{"formula": "Pca2₁ HfO2 with 3.12% Ba on cation sites, compensated by vacancies on 1.56% of O sites", "case": "on a (111) polar-phase template at +1% epitaxial strain, in its own energetically favored orientation, one Hf31BaO63 quasirandom configuration", "xc": "r2SCAN+rVV10", "Ba effective coordination number": 7.0, "average bond length l_av of Ba [Å]": 2.597, "Hf effective coordination number": 6.6, "average bond length l_av of Hf [Å]": 2.134, "O effective coordination number": 3.3, "average bond length l_av of O [Å]": 2.134}